r2SCAN+rVV10//rev-vdW-DF2 predicts that the reaction Ru(dmbd)(CO)3* → Ru(CO)3* + dmbd* on Ru(0001) precovered with 7.5 H per nm² (1.59 nm² cell, dmbd: 2,3-dimethylbutadiene) (remark: the same calculation in rev-vdW-DF2 missed its lab check on clean surfaces' barriers; a ligand is bound by another atom than usual; DFT didn't follow the whole path) has a forward activation barrier from the adsorbed reactant of 1.42 eV.
RPBE//rev-vdW-DF2 gives the reaction HCOOH* → COOH* + H* on Ni(111) a forward activation barrier from the adsorbed reactant of 0.72 eV and an E$_{TS}$ relative to the gas-phase reactant of 0.67 eV.
r2SCAN+rVV10//rev-vdW-DF2 predicts that CH$_{3}$I(a) → CH$_{3}$(a) + I(a) on the Al-terminated (110) face of Al$_{3}$Ti (remark: the same calculation in rev-vdW-DF2 missed its lab check) has a forward activation barrier from the adsorbed reactant of 0.62 eV and an E$_{TS}$ relative to the gas-phase reactant of 0.17 eV.
RPBE//rev-vdW-DF2 predicts that I transfer from adsorbed cyclo[CH(SiI)CHCHCHCH] to the Si-terminated IrSi(011) surface (indexed with b < a < c) to form adsorbed cyclo[CH(Si)CHCHCHCH] has a forward activation barrier from the adsorbed reactant of 0.35 eV.
RPBE//rev-vdW-DF2 predicts that the reaction CO2* → CO* + O* on Al-terminated RuAl(100) has a forward activation barrier from the adsorbed reactant of 0.79 eV and an E$_{TS}$ relative to the gas-phase reactant of -0.11 eV.
r2SCAN+rVV10//rev-vdW-DF2 gives the elementary step Ni(PF$_{3}$)$_{3}$* → Ni(PF$_{3}$)$_{2}$* + PF$_{3}$* on NiAl(110) with mixed Al/Ni termination (remark: the same calculation in rev-vdW-DF2 missed its lab check; an earlier saddle may be higher) a forward activation barrier from the adsorbed reactant of 0.21 eV.
rev-vdW-DF2 predicts that MoF$_{3}$* → MoF$_{2}$* + F* on the Si-terminated tetragonal MoSi$_{2}$(112) surface (remark: this method missed its lab check; further bonds break past the saddle) has a forward activation barrier from the adsorbed reactant of 0.06 eV.
rev-vdW-DF2 predicts that CH$_{2}$NH(ads) → CH$_{2}$(ads) + NH(ads) on RhSi(011) with Si termination, MnP structure type, axes b < a < c (remark: this method missed its lab check) has a forward activation barrier from the adsorbed reactant of 1.57 eV and an E$_{TS}$ relative to the gas-phase reactant of 0.07 eV.
rev-vdW-DF2 predicts that CFO(ads) → CF(ads) + O(ads) on the Cu(111) surface (remark: this method missed its lab check) has a forward activation barrier from the adsorbed reactant of 2.15 eV.
rev-vdW-DF2 gives the reaction OH* → H* + O* on Co(0001) (remark: this method missed its lab check) a forward activation barrier from the adsorbed reactant of 1.00 eV.
r2SCAN+rVV10//rev-vdW-DF2 gives *N$_{2}$H$_{4}$ → *NH$_{2}$NH + *H on NH*-precovered Ir(111), 3.9 NH* nm⁻² (1.03 nm² cell) (remark: the same calculation in rev-vdW-DF2 missed its lab check on clean surfaces' barriers; the layer has a lower arrangement that the search missed; the search may have missed a lower arrangement of the layer) a forward activation barrier from the adsorbed reactant of 0.69 eV, a reverse reaction barrier with respect to separately adsorbed products of 0.72 eV and a transition-state destabilisation relative to the clean surface, both energies referenced to the gas (positive = less stable) of 0.49 eV.
RPBE//rev-vdW-DF2 predicts that SiFN(CH$_{3}$)$_{2}$(a) → SiN(CH$_{3}$)$_{2}$(a) + F(a) on the Si-terminated (10$\bar{1}$2) face of TaSi$_{2}$ has a forward activation barrier from the adsorbed reactant of 0.83 eV.
RPBE//rev-vdW-DF2 predicts that the RuO(OH)_ads → RuO_ads + OH_ads step on the Ru/Si-terminated surface of CsCl-type RuSi(110) has a forward activation barrier from the adsorbed reactant of 0.77 eV.
RPBE//rev-vdW-DF2 predicts that CH$_{3}$C(CH)N(ads) → CH$_{2}$C(CH)N(ads) + H(ads) on the Mo(111) surface has a forward activation barrier from the adsorbed reactant of 1.06 eV.
rev-vdW-DF2 predicts that CH$_{3}$I* dissociation to CH$_{3}$* + I* on the CoAl(110) surface exposing both Al and Co (remark: this method missed its lab check; the program warned about an electronic state) has a forward activation barrier from the adsorbed reactant of 0.50 eV and an E$_{TS}$ relative to the gas-phase reactant of -0.52 eV.
optB88-vdW//rev-vdW-DF2 predicts that CHNH* dissociation to CNH* + H* on the TiN(100) surface exposing both N and Ti (remark: the same calculation in rev-vdW-DF2 missed its lab check) has a forward activation barrier from the adsorbed reactant of 1.48 eV.
rev-vdW-DF2 gives splitting of CH$_{2}$NH$_{2}$* into co-products CH$_{2}$* and NH$_{2}$* on the (111) face of rhodium (remark: this method missed its lab check) a forward activation barrier from the adsorbed reactant of 1.52 eV.
rev-vdW-DF2 predicts that HCN* dissociation to CH* + N* on the IrAl(110) surface exposing both Al and Ir (remark: this method missed its lab check) has a forward activation barrier from the adsorbed reactant of 1.39 eV and an E$_{TS}$ relative to the gas-phase reactant of 0.14 eV.
RPBE//rev-vdW-DF2 gives the elementary step SiHCH2CHCH2* → SiCH2CHCH2* + H* on the Si-terminated (011) surface of PtSi (axes b < a < c) a forward activation barrier from the adsorbed reactant of 0.63 eV.
rev-vdW-DF2 predicts that the dissociation of adsorbed SiH$_{3}$Cl into adsorbed SiH$_{2}$Cl and H on Ni/Si-terminated NiSi(111) at a preadsorbed Si coverage of 2.6 nm⁻² (1.16 nm² cell) (remark: this method missed its lab check on clean surfaces' barriers) has a forward activation barrier from the adsorbed reactant of 0.29 eV, a reverse reaction barrier with respect to separately adsorbed products of 1.00 eV and an E$_{TS}$ relative to the gas-phase reactant of -0.05 eV.
rev-vdW-DF2 gives the reaction Ta(CH3NCH2)(N(CH3)2)* → Ta(N(CH3)2)* + CH3NCH2* on N-terminated ε-TaN(10-11) (remark: this method missed its lab check) a forward activation barrier from the adsorbed reactant of 0.82 eV.
RPBE//rev-vdW-DF2 predicts that the reaction WO2Br* → WOBr* + O* on W(110) has a forward activation barrier from the adsorbed reactant of 0.13 eV.
optB88-vdW//rev-vdW-DF2 gives CH$_{3}$CH(CH$_{3}$)NCCH$_{3}$(a) → CH$_{3}$C(CH$_{3}$)NCCH$_{3}$(a) + H(a) on the Si-terminated (111) face of CoSi$_{2}$ (remark: the same calculation in rev-vdW-DF2 missed its lab check) a forward activation barrier from the adsorbed reactant of 1.24 eV.
rev-vdW-DF2 predicts that CH$_{3}$C(CH$_{2}$)(CH$_{3}$)N(a) → CH$_{3}$C(CH$_{2}$)CH$_{3}$(a) + N(a) on the Si-terminated (110) face of Mo$_{5}$Si$_{3}$ (remark: this method missed its lab check) has a forward activation barrier from the adsorbed reactant of 1.01 eV.
r2SCAN+rVV10//rev-vdW-DF2 predicts that SiH$_{2}$F(a) → SiHF(a) + H(a) on the Si-terminated (110) face of Mo$_{3}$Si (remark: the same calculation in rev-vdW-DF2 missed its lab check; the top lies below the separated reactants or products) has a forward activation barrier from the adsorbed reactant of 0.04 eV.
optB88-vdW//rev-vdW-DF2 predicts that CH$_{3}$CH(CH$_{3}$)NCHCHNC(CH$_{2}$)CH$_{3}$_ad → CH$_{3}$CH(CH$_{3}$)NCHCNC(CH$_{2}$)CH$_{3}$_ad + H_ad on δ-Ni$_{2}$Si (100) (Ni-terminated, axes b < a < c) (remark: the same calculation in rev-vdW-DF2 missed its lab check) has a forward activation barrier from the adsorbed reactant of 0.81 eV and an E$_{TS}$ relative to the gas-phase reactant of -2.17 eV.
r2SCAN+rVV10//rev-vdW-DF2 predicts that the reaction CH3CH2CH2* → CH3CHCH2* + H* on Si-terminated C54-TiSi2(111) (remark: the same calculation in rev-vdW-DF2 missed its lab check) has a forward activation barrier from the adsorbed reactant of 1.45 eV.